Within DFT (r2SCAN), YAgGe (P63mc) is found to have an atomic volume of 21.1 Å^3/atom.
Within DFT (r2SCAN), CuVF₆ (P1̄, triclinic) is found to have a maximum magnetic moment on an individual atom of 0.75 μ_B and a saturation magnetization of 0.00 T.
Within DFT (r2SCAN), As (Pmma, orthorhombic) is found to have a total magnetic moment per atom of 0.00 μB/atom.
CsMnCrF₆ (Imma, orthorhombic) was studied in r2SCAN+U, where its formation energy equals -3.09 eV per atom.
Al₂Se₃ (Pna2₁, orthorhombic) was studied in HSE06 with spin-orbit coupling, where its minimum direct gap minus fundamental gap from HSE06 with spin-orbit coupling equals 0.00 eV and its Eg(HSE06) − Eg(HSE06+SOC) equals 0.05 eV.
Within r2SCAN+rVV10, BaPt₃Zn₅ (Cmcm, orthorhombic) is found to have an atomic volume of 18.7 Å^3/atom.
Co2F7 (P1) was studied in r2SCANh, where its total magnetic moment per atom equals 0.00 μB/atom.
Within DFT (r2SCAN), LiMn₂ReO₆ (R3, rhombohedral) is found to have a maximum magnetic moment on an individual atom of 3.78 μ_B, a saturation magnetization of 0.00 T and an E(lowest non-FM order) − E(FM) of -93 meV per magnetic atom.
Ag₂F₉ (P2/m, monoclinic) was studied in DFT (PBE), where its formation energy equals -0.69 eV per atom.
Within DFT (PBE), CaO₂H₂ (Pnma, orthorhombic) is found to have a calculated density of 2.06 g/cc, an energy above the lowest-energy combination of other phases of 9 meV per atom and a cohesive energy of 4.41 eV per atom. Measurements on CaO2H2 (P-3m1) find a density of 2.24 g/cm³ (293 K) and a cohesive energy of 2097.9 kJ/mol, or 4.3487 eV per atom (298.15 K, enthalpy of atomisation at 298 K).
Within r2SCAN+rVV10, NaCuTe (P4/nmm, tetragonal) is found to have a calculated density of 5.37 g/cc, an energy above the lowest-energy combination of other phases of 30 meV per atom and a cohesive energy of 3.16 eV per atom.
LiPdMoF₆ (P4₂nm, tetragonal) was studied in r2SCAN+U, where its atomic volume equals 12.7 Å^3/atom.